Mo3Al [Pm-3n], Pd on the Mo site (Pd_Mo), chemical-potential range limited by precipitation of the pure elements or by vacancies forming spontaneously, without other compounds as competing phases by r2SCAN (remark: not checked against measurements) => solution energy (Mo-rich, Pd from bulk Pd) 0.94 eV, solution energy (Al-rich, Pd from bulk Pd) 0.60 eV
RhSi [Pnma], Ta on Rh's site by r2SCAN (remark: not checked against measurements; may not be converged with the cell's size) => solution energy (against bulk Ta and bulk Rh) 2.01 eV
niobium disilicide (NbSi2) [P6_222], Sb interstitial (Sb_i) by PBEsol on r²SCAN geometries (remark: not checked against measurements; it pushes an atom of Si off its site) => solution energy (against bulk Sb) 4.45 eV
TiSi [Pnma], interstitial Cr by r2SCAN (remark: not checked against measurements) => solution energy (against bulk Cr) 4.30 eV